[PBEsol, Reuss's bound at 300 K] cubic Sr₃Ba [Pm3̄m]: B_R (300 K, PBEsol) = 10.9 GPa
[PBEsol, Reuss's bound at 300 K] tetragonal OsBaPF [P4/nmm]: B_R (300 K, PBEsol) = 87 GPa
[PBEsol, Reuss's bound at 300 K] rhombohedral PrLi₂Br₃ [R3m]: B_R (300 K, PBEsol) = 33 GPa
[PBEsol, Reuss's bound at 300 K] NbPdPt [Imm2]: B_R (300 K, PBEsol) = 236.6 GPa
[PBEsol, Reuss's bound at 300 K] Dy2AuAl6Si4 [R-3m]: B_R (300 K, PBEsol) = 87.1 GPa
[PBEsol, Reuss's bound at 300 K] B2 ZnSm: B_R (300 K, PBEsol) = 59 GPa
[PBEsol, Reuss's bound at 300 K] rhombohedral Th₂CO [R3̄m]: B_R (300 K, PBEsol) = 161.6 GPa
[PBEsol, Reuss's bound at 300 K] Zr6FeAl2 [P-62m]: B_R (300 K, PBEsol) = 108 GPa
[PBEsol, Reuss's bound at 300 K] L12 TiPt3 [Pm-3m]: B_R (300 K, PBEsol) = 256.4 GPa
[PBEsol, Reuss's bound at 300 K] tetragonal Pd₂HoGe₂ [I4/mmm]: B_R (300 K, PBEsol) = 118.1 GPa
[PBEsol, Reuss's bound at 300 K] orthorhombic TiP₂OS₆ [Fdd2]: B_R (300 K, PBEsol) = 5.0 GPa
[PBEsol, Reuss's bound at 300 K] orthorhombic Zr₃As [Pnma]: B_R (300 K, PBEsol) = 119.7 GPa
[PBEsol, Reuss's bound at 300 K] tetragonal TcSmPO [P4/nmm]: B_R (300 K, PBEsol) = 108 GPa
[PBEsol, Reuss's bound at 300 K] orthorhombic SrBa₇ [Cmmm]: B_R (300 K, PBEsol) = 9.1 GPa
[PBEsol, Reuss's bound at 300 K] Nd3B2N4 [Immm]: B_R (300 K, PBEsol) = 150 GPa
[PBEsol, Reuss's bound at 300 K] DyTaOs2 [Fm-3m]: B_R (300 K, PBEsol) = 220 GPa